First-principles data

Crystal; Space group; Case; Theory; Surface formation energy [J/m2]
Ba8ZrTi7O24; I4mm; (100) surface; r²SCAN+rVV10; 1.34
Mg2TeO5; C2/c; (100) slab; r²SCAN+rVV10; 1.26